Calculated properties

[rev-vdW-DF2] atomic Cl adsorbate on Si-terminated tetragonal WSi2(112) with a preadsorbed Cl density of 4.8 per nm², in-plane cell area 1.24 nm² (remark: the surface itself rearranges): net Bader charge on the adsorbate = -0.67 e, work function change on adsorption = -0.16 eV, highest harmonic wavenumber of the adsorbate = 268 cm-1
[HSE06] 3C-SiC (F-43m), In on C's site, charge +1, 2 unpaired electrons (remark: rough, as its electronic state depends on the k-points): distance from In to Si (the nearest Si) = 2.31 Å, stretching force constant between In and Si (the nearest Si) = 14.1 eV/Å², distance from In to Si (the 2nd to 4th nearest Si) = 2.31 Å, stretching force constant between In and Si (the 2nd to 4th nearest Si) = 13.3 eV/Å²
[PBEsol at r²SCAN's lattice] wurtzite GaN, Sn(Ga)-F(i) associate, charge +1, C1 symmetry, local vibrational mode: the 2nd highest of 3, in a phonon gap (remark: its lab check passed, but had no case like this): harmonic wavenumber = 448 cm-1
[LAK on r²SCAN geometries] non-crystalline In-Ga oxide of metal composition In:Ga = 1:2, In atom (bonded to 5 O; 3.08 Å from the defect) at an O vacancy holding two H (charge 0; as two H on metals; the missing O was bonded to 2 In and 1 Ga; nearest metals Ga at 1.9 Å, Ga at 2.7 Å, In at 2.9 Å, Ga at 3.2 Å and In at 3.3 Å) (remark: such values missed their lab check, which had only other elements; a learned potential made the glass): quadrupole coupling C_Q of ¹¹⁵In = 193 MHz
[HSE06] anatase TiO2, point defect Ni(Ti), charge +1, spin 1/2, about Cs symmetry, nucleus: O with 1 Ni at 1.84 Å and 2 Ti at 1.95 to 1.97 Å, 3.65 Å from the atom with the most spin (remark: a lower, rearranged state exists): isotropic ¹⁷O hyperfine coupling a = 7.36 MHz, axial ¹⁷O hyperfine coupling b (A∥ = a + 2b) = 2.78 MHz, quadrupole coupling eQVzz/h of ¹⁷O = -7.20 MHz, field-gradient asymmetry η = 0.23, net spin on the atom (in its Voronoi cell) = -0.016 electrons, net s spin on the atom (in its PAW sphere) = -0.001 electrons
[r²SCAN] a-In–Ga–Zn–O with cation ratio In:Ga:Zn = 10:1:1, In atom (bonded to 5 O; 3.47 Å from the defect) at interstitial H (charge -1; as H on metal; nearest metals In at 1.7 Å, In at 2.0 Å, In at 3.1 Å, In at 3.5 Å and Ga at 3.7 Å) (remark: not checked against measurements; a learned potential made the glass; usually not the lowest form at this charge; without the cell's charged background, about 0.2 eV higher per unit of positive charge; with the core hole its sign may differ): initial-state In 1s binding-energy shift (relative to its element's mean in the defect-free film) = 0.19 eV, initial-state In 1s binding-energy shift (relative to the same atom without the defect) = 0.00 eV
[r²SCAN] a-In–Ga–Zn–O with cation ratio In:Ga:Zn = 5:1:6, O atom (bonded to 2 In and 2 Zn; to 1 In and 3 Zn without the defect; 2.81 Å from the defect) at an O vacancy (charge 0; the missing O was bonded to 1 In and 2 Zn; nearest metals In at 1.3 Å, Zn at 1.7 Å, Zn at 2.7 Å, Zn at 2.8 Å and Zn at 3.2 Å) (remark: such values missed their lab check; a learned potential made the glass; includes a lasting rearrangement of the glass): quadrupole coupling C_Q of ¹⁷O = -1.47 MHz, field-gradient asymmetry η = 0.58
[r²SCAN+rVV10//rev-vdW-DF2] dissociation of adsorbed HCHO into adsorbed CH2 and O on (CH3)3CN-precovered Mo(110) (2.9 (CH3)3CN per nm²), in-plane cell area 1.75 nm² (remark: not checked against measurements): reaction energy (each species adsorbed separately) = -1.87 eV
[r²SCAN+rVV10] bare GaAs(110), surface As atom (bonded to H and 3 Ga; 0.4 Å below the adsorbate-free surface's top heavy atom) beside the adsorbed product of the step H2 → H* + H* (H2 dissociates at a bond to H), coverage 0.74 per nm² (remark: the product may have lower forms): bond length As-H = 1.51 Å, shortest bond length As-Ga = 2.43 Å, longest bond length As-Ga = 2.54 Å
[r²SCAN on HSE06 geometries] diamond-cubic Ge (No. 227), Sb(Ge)-V(Ge) associate, at the measured lattice, charge 0, spin 1/2, about Cs symmetry, nucleus: Sb with 3 Ge at 2.64 to 2.66 Å, part of the defect, 3.56 Å from the atom with the most spin (remark: the isotropic part lacks core polarization; in a test radical the isotropic part was over 25% off the all-electron value): isotropic ¹²¹Sb hyperfine coupling a = 388 MHz, axial ¹²¹Sb hyperfine coupling b (A∥ = a + 2b) = -15.2 MHz
[HSE06 (relaxed in HSE06)] interstitial H in amorphous In-Ga-Mg oxide (In:Ga:Mg = 1:1:1), 154-atom sample no. 6, Fermi level at the conduction band minimum, against ½H2 (remark: a learned potential made the glass; not checked against measurements; includes a lasting rearrangement of the glass): formation energy at the most stable site (charge -1, as a hydroxyl beside two trapped electrons) = -0.81 eV
[r²SCAN ΔSCF on r²SCAN+rVV10 geometries] pristine monoclinic HfO2(001), Ge atom (in GeH3; bonded to 3 H, and to O of the surface) of reacted GeH4 (split into GeH3 (on O) and H (on Hf)), 0.95 nm⁻² coverage (remark: its lab check passed, but had no case like this; the surface is metastable, as it has a lower form; a 3p hole stands in for the 3d one; other products may be lower): core-level Ge 3d5/2 binding energy (from the vacuum level of the adsorbate-free surface, calibrated to one measured line) = 36.62 eV
[LAK on r²SCAN geometries] amorphous In-Ga-Zn oxide (In:Ga:Zn = 1:3:2), Zn atom (bonded to 5 O; 2.84 Å from the defect) at interstitial H (charge -1; as a hydroxyl; nearest metals Ga at 2.4 Å, Zn at 2.5 Å, In at 2.6 Å, Zn at 2.8 Å and Zn at 2.8 Å) (remark: such values missed their lab check; a learned potential made the glass; metals trap two of the electrons, and in HSE06 such forms are almost never as stable as charge +1): quadrupole coupling C_Q of ⁶⁷Zn = -20.9 MHz
[ωB97X-D3(BJ)] gas-phase complex formed between AlF3 and CH3C(O)OH before protolysis releases HF and leaves Al(CH3C(O)O)F2, spin singlet: H-F distance (bond that the reaction forms) = 1.56 Å, H-F Mayer bond order (bond that the reaction forms) = 0.14
[optB88-vdW//rev-vdW-DF2] reaction TiI4(g) + 3/2 Si3H8(g) → TiSi2(s) + SiI4(g) + 3 H2(g) + 3/2 SiH4(g) (remark: this method missed its lab check, putting depositions too far uphill): electronic reaction energy = 0.02 eV, reaction free energy with each gas at 1 bar (200 °C) = -1.31 eV, reaction free energy with each gas at 1 bar (300 °C) = -1.56 eV, reaction free energy with each gas at 1 bar (400 °C) = -1.80 eV
[LAK with a full core hole on r²SCAN geometries] non-crystalline Ga-Zn oxide of metal composition Ga:Zn = 1:5, O atom (neighbours Ga at 1.93 Å (which has 4 O), Zn at 1.99 Å (4 O), Zn at 2.06 Å (5 O), Zn at 2.16 Å (4 O)), quenched sample no. 6, free of defects, convolved with a 1 eV broadening function, energies calibrated on the observed peak of ZnO (remark: such values missed their lab check; a learned potential made the glass): onset of the O K-edge absorption (where the cross-section reaches 0.25 Mb) = 532.34 eV, centroid of the O K-edge absorption (over 528 to 548 eV) = 538.35 eV, peak energy of the O K-edge absorption (the only peak) = 534.4 eV